DFT results

antimony trioxide (space group P2₁2₁2₁, orthorhombic) | HSE06+D3 | ΔEf -1.27 eV atom⁻¹ [measured: Sb2O3 (phase not stated): formation enthalpy = -163 kcal/mol (calorimetry)]
MgNa₂SiO₄ (space group Pc, monoclinic) | HSE06 hybrid DFT | ion-clamped dielectric constant 2.34 | lowest optical phonon frequency at Γ 118 cm-1 | ω_max(Γ) with LO–TO splitting 1003 cm-1
Bi4Te3Se3 (space group R3m), temperature: 600, bands: hse06, doping: 19 | r²SCAN's bands fitted to HSE06's (with spin-orbit coupling) | band gap Eg used in the calculation (HSE06 including spin–orbit interaction, overlap counted as negative) 0.23 eV
Y-V-Fe compound YVFe₁₁ (space group Imm2, orthorhombic) | r2SCAN meta-GGA | K0 144 GPa
TbCu₃Te₃ (terbium copper telluride) (space group R3̄, rhombohedral) | HSE06 hybrid DFT (remark: 4f levels left out) | theoretical minimum direct band gap 1.82 eV | theoretical band gap in the presence of spin-orbit coupling 1.08 eV
MgHgZn₂O₄ (magnesium mercury zinc oxide) (space group I4̄2m, tetragonal), (111)-oriented surface | r2SCAN meta-GGA (remark: may be polar) | E_surf 1.20 J m-2
Ni₂CuB (nickel copper boride) (space group C2/m, monoclinic), (101̄)-oriented surface, non-spin-polarized | r2SCAN meta-GGA | E_surf 2.15 J m-2
SbNS2F6 (space group C2/m) | rev-vdW-DF2 | ΔEf -1.54 eV atom⁻¹
ordered MgSe₀.₇₅S₀.₂₅ (space group R3m, rhombohedral) | strained cells' stresses (r²SCAN+rVV10) | longitudinal modulus used as AMSET input 77 GPa
Nb₂BC (space group Cmcm, orthorhombic) | r2SCAN meta-GGA | atomic volume 11.5 A^3/atom
BiSc₃Te₂ (bismuth scandium telluride) (space group P6₃/mmc, hexagonal), (101̄6)-oriented surface | r2SCAN meta-GGA | E_surf 0.78 J m-2
Zr₂N (zirconium nitride) (space group P4₂/mnm, tetragonal), (201)-oriented surface | r2SCAN meta-GGA | E_surf 2.34 J m-2
Tl₂BeCl₄ (thallium beryllium chloride) (space group Pnma, orthorhombic) | r²SCAN+rVV10 | net magnetic moment μ 0.00 μ_B/atom
ZrSnO₄ (zirconium tin oxide) (space group Cmmm, orthorhombic) | the Bethe-Salpeter equation for an X-ray absorption spectrum (on r²SCAN's bands) (remark: at one of O's 2 sites) | O K-edge XANES first-peak cross section (BSE) 2.17 Mb
ZB indium arsenide | HSE06 hybrid DFT (remark: or more) | minimum same-k energy spacing from the lowest conduction band to the next near the conduction band minimum in HSE06 3 eV
Ba₂IrO₅ (barium iridium oxide) (space group Pnma, orthorhombic), temperature: 600 | r2SCAN meta-GGA (remark: without scattering by spins) | lattice thermal conductivity along the most conductive direction at 600 K (BTE, r2SCAN) 1.43 W/(m K) | isotropic average of the lattice thermal conductivity tensor at 600 K without isotopic disorder (phonon Boltzmann equation, r2SCAN meta-GGA) 0.99 W/(m K) | r2SCAN-BTE κl ∥ a at 600 K 0.82 W/(m K) | BTE-calculated b-direction phonon thermal conductivity κph at 600 K in r2SCAN 1.43 W/(m K) | κL,c(600 K) from DFT (r2SCAN) + phonon BTE 0.71 W/(m K)
Ag₅Cr₂F₁₂ (silver chromium fluoride) (space group C2/m, monoclinic) | r2SCAN meta-GGA | K0 59 GPa
Ag₃Hg₂In₃Te₈ (silver mercury indium telluride) (space group P4̄, tetragonal) | G0W0 with spin-orbit coupling | theoretical VBM–CBM gap 0.39 eV
SnGe2O6 (space group C2/c), temperature: 300 | HSE06 hybrid DFT | κph at 300 K along the most thermally conductive direction, from the BTE at the HSE06 level 5.02 W/(m K) | orientation-averaged phonon thermal conductivity at 300 K excluding phonon-isotope scattering (BTE with the HSE06 hybrid functional) 3.71 W/(m K) | Γ_4ph/Γ_total of heat-carrying modes (300 K, BTE, HSE06) 34.9 % | κ-weighted median phonon MFP (HSE06, BTE, 300 K) 17.9 nm | κ_lat (a axis, 300 K, HSE06 BTE) 2.92 W/(m K) | BTE-calculated LTC along the b axis at 300 K using HSE06 3.39 W/(m K)
(110)-oriented yttrium hexaboride surface (space group Pm3̄m, cubic) | r2SCAN meta-GGA | vacuum work function 3.83 eV [measured: YB6 (Pm-3m): work function = 2.22 eV (thermionic emission)]
Cd4SeS3 (space group R3m) | r2SCAN meta-GGA | modulus of rigidity 17 GPa | E-modulus 45 GPa
Ag3MgF6 (space group P21/c) | r2SCAN meta-GGA | modulus of rigidity 17 GPa | E-modulus 47 GPa
(310)-oriented ordered Hg₀.₂Cd₀.₈Te surface (space group I4̄, tetragonal) | r²SCAN+rVV10 | E_surf 0.43 J m-2
CdNa₂Ge₂S₆ (space group Cc, monoclinic), wavelength: 355, thickness: 2000, diameter: 80, bias: 5, gap: HSE06, bands: semilocal, hole mobility: 2 | AMSET (on r²SCAN's bands) (remark: with an input set by hand) | μe in the photodiode 13.3 cm² V⁻¹ s⁻¹
pyrochlore yttrium pyrogermanate (space group Fd3̄m, cubic) | r²SCAN+U | K0 216 GPa
CsS₃ (cesium sulfide) (space group P1̄, triclinic) | HSE06 hybrid DFT | theoretical minimum direct band gap 2.75 eV
Pr2Rh2Cu (space group Cmce), (110) surface | GGA-PBEsol | E_surf 1.39 J m-2
ordered In₀.₇₅Al₀.₂₅P (space group P4̄3m, cubic) | r²SCAN's bands fitted to HSE06's (with spin-orbit coupling) | energy gap Eg of the band structure used, at the HSE06+SOC level 1.98 eV
RhSi₂ (rhodium silicide) (space group Fm3̄m, cubic) | r²SCAN with the coupling to phonons | electronic heat capacity coefficient calculated with r2SCAN, after any correction for spin-orbit interaction 4.54 mJ/(mol K²)
AlB (aluminum boride) (space group R3m, rhombohedral) | r2SCAN meta-GGA | rms Fermi velocity 13.54 10⁵ m/s | plasma energy along the a direction 7.98 eV | plasma frequency ωp along b 7.98 eV | plasma frequency along the c axis 9.28 eV
RaNiO₂ (radium nickel oxide) (space group Cmcm, orthorhombic) | AMSET (on r²SCAN+U's bands) | μe in the photodiode 2.3 cm² V⁻¹ s⁻¹ | mobility μp of holes in the photodiode material 2.0 cm² V⁻¹ s⁻¹
AcVO4 (space group P21/c), (110) surface | r²SCAN+rVV10 | E_surf 0.72 J m-2